At the r²SCAN+rVV10 level, ClF3 adsorbate on the clean (110) surface of tantalum (coverage 0.81 per nm², reacted: split into Cl (on Ta) and 3 × F (on Ta), 3 Cl-F bonds opened) shows a shortest bond from adsorbate Cl to surface Ta of 2.57 Å and a shortest bond from adsorbate F to surface Ta of 2.18 Å.